Calculated properties

r²SCAN predicts that N on O's site in amorphous InGaZnO4 of low density (5.53 g/cm³) (at an O site originally bonded to Ga at 1.90 Å, In at 2.25 Å, In at 2.25 Å, In at 2.32 Å) (remark: a learned potential made the glass; not checked against measurements, and a related check on crystals missed; a single hole may be bound too weakly; one site in one model) has an effective U of the defect of 0.20 eV.
HSE06 gives interstitial O in amorphous In-Ga-Zn-O with an In:Ga:Zn atomic ratio of 2:1:3 (at a site where it rests at charge 0 as a peroxide ion, with O bonded to In at 2.15 Å, In at 2.27 Å, and O bonded to Zn at 1.93 Å, Zn at 2.07 Å) (remark: a learned potential made the glass; not checked against measurements, and a related check on crystals missed; a single hole may be bound too weakly; one site in one model) an effective U of the defect of -0.83 eV.
HSE06+D3(BJ) predicts that a near-interface hydrogen interstitial in a-HfO2/ML-MoS2 (a-HfO2 side, 4.3 Å from interface 1, nearest neighbors 1 Hf and 1 O (q = +1), 2 Hf (q = -1)) (remark: one site in one model; its depth differs with its charge; this method missed its lab check) has a defect effective U parameter centered on charge state 0 of -4.03 eV.
HSE06 gives interstitial-type H defect near the boundary of non-crystalline Al2O3 on non-crystalline InGa3Zn2O8 (depth of 1.9 Å in amorphous Al2O3 from interface 1, 1 O neighbor(s) in charge state +1, 1 Ga neighbor(s) in charge state -1) (remark: one site in one model; the H stays a proton, with its electrons on the stack's own atoms; its depth differs with its charge; this method missed its lab check) a defect effective U parameter centered on charge state 0 of -0.73 eV.
r²SCAN predicts that C on Si's site near the interface of nitrided SiO2 on 4H-SiC(11-20) (2.3 Å into the 4H-SiC from interface 2, at a site bonded to 3 C + 1 N) (remark: one site in one model; the same calculation in HSE06 missed its lab check) has a defect effective U parameter centered on charge state 0 of 3.21 eV and a defect effective U parameter centered on charge state -1 of 0.29 eV.
DD-PBE0 predicts that O at an interstitial site in amorphous Ga-Zn oxide (Ga:Zn = 2:1 at. ratio) (at a site where it rests at charge 0 as a peroxide ion, with O bonded to Ga at 1.92 Å, Zn at 1.96 Å, and O bonded to Ga at 1.87 Å) (remark: a learned potential made the glass; not checked against measurements, and a related check on crystals missed; a single hole may be bound too weakly; one site in one model; a lower form of another sort isn't counted) has an effective U of the defect of -0.56 eV.
HSE06 gives N_O in amorphous In-Zn oxide (In:Zn = 1:2) (O site, original bond lengths Zn–O 2.00 Å, In–O 2.08 Å, Zn–O 2.09 Å, In–O 2.09 Å) (remark: a learned potential made the glass; not checked against measurements, and a related check on crystals missed; a single hole may be bound too weakly; one site in one model; may include the glass's own relaxation; includes a lasting rearrangement of the glass) an effective U of the defect of -0.55 eV.
HSE06 predicts that an interstitial O2 in amorphous InGaZnO_x (In:Ga:Zn = 1:3:2) (site bordering a void, geometry at charge 0: spin-triplet O2, both O atoms without metal bonds) (remark: a learned potential made the glass; not checked against measurements, and a related check on crystals missed; one site in one model) has an effective U of the defect of 0.20 eV.
HSE06 gives O at an interstitial site in amorphous Ga-Zn oxide (Ga:Zn = 1:5 at. ratio) (where, in charge state 0, a peroxide bond joins an O lying 1.93 and 1.95 Å from two Zn atoms to an O lying 1.95 Å from Zn and 1.98 Å from Ga) (remark: a learned potential made the glass; not checked against measurements, and a related check on crystals missed; a single hole may be bound too weakly; one site in one model) an effective U of the defect of -1.16 eV.
r²SCAN predicts that interstitial O near the interface of HfO2/SiO2 on Si(110) (0.7 Å into the amorphous SiO2 from interface 3, the second interface of SiO2 with HfO2, bonded to 1 Hf + 1 O at charge 0, bonded to 3 Hf at charge -2) (remark: one site in one model; a lower state of another sort isn't counted; the defect moves or rebonds away from this site; its depth differs with its charge; the same calculation in HSE06 missed its lab check) has a defect effective U parameter centered on charge state -1 of -0.05 eV.
TASK predicts that an O vacancy near the SiO2/Si(001) interface (model 2) (at a depth of 2.5 Å in amorphous SiO2 from interface 1, 2-fold coordinated by Si) (remark: one site in one model; the same calculation in HSE06 missed its lab check) has a defect effective U parameter centered on charge state +1 of -2.00 eV.
DD-PBE0 predicts that N on O's site in amorphous In-Zn oxide (In:Zn = 1:5) (at an O site originally bonded to Zn at 1.93 Å, Zn at 1.99 Å, Zn at 2.04 Å, Zn at 2.07 Å) (remark: a learned potential made the glass; not checked against measurements, and a related check on crystals missed; a single hole may be bound too weakly; one site in one model) has an effective U of the defect of -0.43 eV.
HISS gives an interstitial O2 molecule in amorphous In-Ga-Zn oxide (In:Ga:Zn = 3:2:1) (at a site beside a void where it rests at charge 0 as a triplet O2 molecule, with O bonded to In at 2.50 Å, and O bonded to no metal) (remark: a learned potential made the glass; not checked against measurements, and a related check on crystals missed; one site in one model) an effective U of the defect of 0.68 eV.
r²SCAN predicts that a vacant O site near the interface of (001)-oriented monoclinic HfO2 on amorphous SiO2 (in monoclinic HfO2, 1.7 Å from interface 2, at a 3-Hf coordinated site) (remark: one site in one model; not converged with the cell's size; the same calculation in HSE06 missed its lab check) has a defect effective U parameter centered on charge state +1 of 0.06 eV.
HISS predicts that interstitial H near the interface of SiO2 on Si0.75Ge0.25(001) strained to Si (8.3 Å into the Si0.75Ge0.25 from interface 1, bonded to 1 Ge + 1 Si at charge +1, bonded to 1 Si at charge -1) (remark: one site in one model; the same calculation in HSE06 missed its lab check) has a defect effective U parameter centered on charge state 0 of -0.38 eV.
r²SCAN gives (O2)_i in a-GaZnO (Ga:Zn = 5:1) (site bordering a void, geometry at charge 0: spin-triplet O2, both O atoms without metal bonds) (remark: a learned potential made the glass; not checked against measurements, and a related check on crystals missed; one site in one model) an effective U of the defect of 0.35 eV.